Simulation summary

Crystal & Space group & Method & Electron effective mass [m_e] \\
\hline
ZnTiNb2O8 & P2 & DFT-r2SCAN & 3.50 \\
Cs3MnCl6 & I4/mmm & r²SCAN+U+rVV10 & 2.30 \\
RaB2H6 & R3m & r²SCAN+rVV10 & 0.94 \\
Na2TlYF8 & Pmmm & DFT-r2SCAN & 0.94 \\
C8H12FeKN8 & C2/c & r²SCAN+rVV10 & 48.00 \\
Pb3TcO6 & Cmc2_1 & r²SCAN+rVV10 & 2.60 \\
KCu(CO3)F & Pmc2_1 & DFT-r2SCAN & 5.90 \\
Cu2SiS3 & Cmc2_1 & DFT-r2SCAN & 0.64 \\